Crystal & Space group & Case & Functional & Effective mass of electrons [m_0] \\
\hline
ordered Ge₀.₅Si₀.₅P & P3m1 & P = 1 GPa & rVV10 & 0.35 \\
GeZrO₄ & P2₁/m & +2% [010] uniaxial strain, lateral dimensions fixed & DFT-PBEsol & 1.18 \\